Relaxed structures from a DFT study of RuO4 adsorbed on a free monolayer of h-BN

They can include metastable forms and reference structures, such as a clean host or a free molecule. Learned potentials proposed many of the starting structures, and made any amorphous part.

A slab (B25N25O4Ru), relaxed in r2SCAN+rVV10 with the first atom held:
55
Lattice="12.5026 0 0 -6.2513 10.8276 0 0 0 17" pbc="T T F"
B 0 1.444 5.028
N 1.249 0.721 5.033
N 8.751 0.721 5.045
N 11.251 0.721 5.028
B 2.499 1.443 5.049
B 10.001 1.446 5.031
N -0.001 2.887 5.034
N 10.001 2.888 5.018
B -1.252 3.609 5.033
B 1.249 3.609 5.049
B 8.751 3.609 5.044
N -1.252 5.053 5.046
B 1.248 7.94 5.049
B 6.251 7.94 5.044
N -3.752 9.383 5.046
N 1.248 9.383 5.032
N 3.75 9.384 5.045
N 6.251 9.383 5.018
B -5.002 10.105 5.033
B -0.001 10.105 5.049
B 2.497 10.104 5.042
B 5.002 10.104 5.031
N 3.749 0.721 5.056
N 6.25 0.721 5.059
B 5 1.443 5.063
B 7.499 1.444 5.055
N 2.499 2.887 5.057
N 5 2.887 5.069
N 7.5 2.887 5.058
B 3.749 3.609 5.066
B 6.25 3.609 5.066
N 1.249 5.052 5.056
N 3.749 5.053 5.069
N 6.25 5.053 5.065
N 8.75 5.053 5.052
B -2.502 5.774 5.051
B -0.001 5.774 5.053
B 2.499 5.774 5.063
B 5 5.774 5.066
B 7.5 5.774 5.059
N -2.502 7.218 5.053
N -0.001 7.218 5.054
N 2.499 7.218 5.059
N 5 7.218 5.058
N 7.5 7.218 5.052
B -3.752 7.94 5.051
B -1.252 7.94 5.053
B 3.75 7.938 5.055
N -1.252 9.383 5.053
B -2.502 10.105 5.053
O 10.015 1.593 7.938
O 2.389 10.043 7.948
O 5.136 10.041 7.938
Ru 10.016 0.008 8.509
O 10.022 0.012 10.193

A slab (B25N25O4Ru), relaxed in r2SCAN+rVV10 with the first atom held:
55
Lattice="12.5026 0 0 -6.2513 10.8276 0 0 0 17" pbc="T T F"
B 0 1.444 5.028
N 1.25 0.722 5.033
N 3.751 0.722 5.044
N 6.251 0.722 5.045
N 8.752 0.722 5.043
N 11.252 0.722 5.032
B 2.5 1.444 5.039
B 5.001 1.443 5.04
B 7.502 1.443 5.039
B 10.002 1.444 5.038
N 0 2.888 5.032
N 2.501 2.888 5.039
N 5.001 2.887 5.029
N 7.501 2.887 5.029
N 10.002 2.888 5.04
B -1.251 3.609 5.039
B 1.25 3.609 5.039
B 3.75 3.609 5.036
B 6.251 3.607 5.032
B 8.752 3.609 5.038
N -1.25 5.053 5.045
N 1.25 5.053 5.043
N 3.75 5.054 5.027
N 6.251 5.053 5.047
N 8.752 5.053 5.032
B -2.5 5.775 5.042
B 0 5.775 5.047
B 2.5 5.775 5.039
B 4.998 5.776 5.03
B 7.504 5.776 5.034
N -2.501 7.219 5.047
N 2.5 7.219 5.044
N 5 7.219 5.028
N 7.502 7.219 5.032
B -3.751 7.941 5.042
B 1.25 7.941 5.05
B 3.75 7.941 5.038
B 6.251 7.941 5.037
N -3.751 9.384 5.045
N 3.751 9.384 5.042
N 6.251 9.384 5.04
B -5.001 10.106 5.04
B -2.501 10.106 5.048
B 2.5 10.106 5.046
B 5.001 10.106 5.038
N 0 7.219 5.052
B -1.25 7.941 5.051
N -1.25 9.384 5.052
N 1.25 9.384 5.051
B 0 10.106 5.05
O 7.589 4.247 7.964
O 4.832 4.256 7.957
O 6.218 6.638 7.959
Ru 6.212 5.048 8.511
O 6.207 5.048 10.194

A slab (B25N25O4Ru), relaxed in r2SCAN+rVV10 with the first atom held:
55
Lattice="12.5026 0 0 -6.2513 10.8276 0 0 0 17" pbc="T T F"
B 0 1.444 5.028
N 1.253 0.721 5.041
N 3.753 0.721 5.03
N 6.254 0.721 5.048
N 8.754 0.721 5.046
N 11.254 0.721 5.024
B 2.505 1.444 5.027
B 5.004 1.443 5.04
B 7.504 1.443 5.048
B 10.004 1.443 5.037
N 0.002 2.886 5.03
N 2.504 2.887 5.023
N 5.003 2.886 5.041
N 7.504 2.886 5.047
N 10.005 2.886 5.042
B -1.248 3.609 5.04
B 1.253 3.608 5.038
B 3.754 3.609 5.037
B 6.254 3.608 5.046
B 8.754 3.608 5.046
N -1.248 5.052 5.048
N 1.253 5.052 5.049
N 3.753 5.052 5.046
N 6.254 5.052 5.047
N 8.754 5.052 5.047
B -2.498 5.774 5.048
B 5.003 5.774 5.048
B 7.504 5.774 5.046
N -2.498 7.217 5.046
N 5.004 7.217 5.048
N 7.504 7.217 5.041
B -3.748 7.939 5.037
B 6.254 7.939 5.039
N -3.748 9.383 5.023
N -1.248 9.383 5.049
N 3.754 9.383 5.049
N 6.254 9.383 5.029
B -4.998 10.102 5.027
B -2.498 10.105 5.037
B 5.003 10.105 5.038
B 0.003 5.774 5.052
B 2.503 5.774 5.051
N 0.002 7.217 5.056
N 2.503 7.217 5.056
B -1.248 7.939 5.051
B 1.253 7.939 5.058
B 3.753 7.939 5.052
N 1.253 9.383 5.056
B 0.002 10.105 5.053
B 2.503 10.105 5.052
O 12.33 0.017 7.961
O 1.368 2.303 7.961
O -3.674 10.653 7.96
Ru 1.258 0.715 8.512
O 1.258 0.714 10.195
